Calculated properties

formula & space group & system & method & remark & result & experimental value \\
\hline
double perovskite La$_{2}$ZnPtO$_{6}$ & - & (011) surface plane & r²SCAN & - & ionization potential 4.21 eV & - \\
Y$_{2}$Ni$_{4}$GeP$_{3}$ & P4mm, no. 99 & (103) surface plane & r²SCAN & - & E$_{ad}$ of H using r²SCAN -0.05 eV; E$_{ad}$ of S using r²SCAN -1.913 eV; r2SCAN-calculated ΔΔE_ads(H − S) 1.86 eV & - \\
monoclinic aluminum niobate & - & - & r2SCAN+rVV10 & - & D$_{calc}$ 4.35 g/cm³; formation energy ΔE$_{cp}$ relative to the most competing phases 6 meV per atom; cohesive energy E$_{c}$ 6.78 eV atom⁻¹ & - \\
Zn$_{2}$(BO$_{3}$)(OH) & P2$_{1}$, no. 4 & (10$\bar{1}$) surface plane & r2SCAN+rVV10 & - & semi-local DFT ionization potential (IP) 5.75 eV; χ (semilocal DFT) 2.18 eV & - \\
PtPb2 & I4/mcm & - & r2SCAN+rVV10 & - & elongation of the equilibrium crystal shape 1.23; Wulff shape flatness 1; percentage area of the main crystallographic form in the equilibrium habit 41 %; average surface energy of the equilibrium crystal shape 0.64 J m-2; formation energy E$_{f}$ of 5 nm NPs -0.052 eV atom⁻¹; sphericity of the equilibrium crystal shape 0.96 & - \\
AgBiF$_{4}$ & P4/mmm, no. 123 & - & an optimally tuned hybrid (PBE-based, with a spin-orbit correction) & - & calculated E$_{g}$^dir − E$_{g}$ (optimally tuned hybrid) 0.06 eV & - \\
Cu$_{3}$GeTe$_{4}$ & I$\bar{4}$2m, no. 121 & - & r2SCAN+rVV10 & - & modulus of rigidity 22 GPa; elastic modulus (E) 58 GPa & - \\
perovskite gadolinium manganite & - & - & r2SCAN+U+rVV10, without spin-orbit coupling, averaged at 300 K, over all directions & - & mean hole effective mass m$_{h}$* 2.59 m_e & - \\
ZrTaN$_{2}$ & P4/mmm, no. 123 & face: (0 0 1) & r2SCAN, with faces that a learned potential relaxed and DFT didn't & - & 5 nm particle formation energy from slabs optimized with a machine learning potential rather than DFT -1.249 eV atom⁻¹ & - \\
Sc$_{2}$Ti$_{2}$O$_{7}$ & C2/m, no. 12 & - & DD-r2SCANH & - & calculated E$_{gap}$ 6.38 eV & - \\
KCu$_{2}$NbS$_{4}$ & Ama2, no. 40 & - & r²SCAN & - & volume per atom 23.6 Å3/atom & - \\
ZnTe & F-43m & no spin & r2SCAN+rVV10 & - & D$_{calc}$ 5.70 g/cm³; cohesive energy E$_{c}$ 2.63 eV atom⁻¹ & ZnTe (F-43m): density = 5.65 g/cm³, cohesive energy = 109 kcal/mol, or 2.36 eV per atom \\
NaCl-type lanthanum monoselenide & - & (100) surface plane & GGA-PBEsol & - & specific surface energy 0.57 J m-2 & - \\
Hf$_{4}$GeC$_{2}$ & Cmcm, no. 63 & - & r²SCAN & - & bulk modulus B 183 GPa & - \\
Be$_{2}$Sn$_{2}$As$_{3}$P & C2, no. 5 & - & G₀W₀@r2SCAN (with r2SCAN's spin-orbit coupling added) & - & calculated E$_{g}$^dir (G0W0+SOC) 1.63 eV; calculated E$_{g}$,dir − E$_{g}$ (G0W0+SOC) 0.20 eV & - \\
defect pyrochlore PbTcO$_{3}$ & - & - & r²SCAN & the magnetic order is undecided & largest site-resolved magnetic moment 1.46 Bohr magnetons; magnetization 0.42 T; absolute spin polarisation at the Fermi level 96 %; energy change from FM to the most stable non-FM ordering 5 meV per magnetic atom & - \\